Computed values

When the fluorine recoil atom in AlF3 (α-AlF3, 2 Al neighbours, 176-atom supercell at 0 K, PKA direction [0.86 0.14 -1 0.32], 29° from the closest bond direction, impact parameter 0.9 Å with the Al atom 1.6 Å ahead, single trajectory at E_PKA = 29.7 eV) is calculated with r2SCAN molecular dynamics, the number of surviving Al vacancies is 0.00, the number of surviving F vacancies is 1, the final count of defect atoms (interstitials + shifted atoms + antisites) is 1, the number of same-species replacements is 1 and the final distance of the primary recoil atom from its original lattice site is 4.8 angstrom.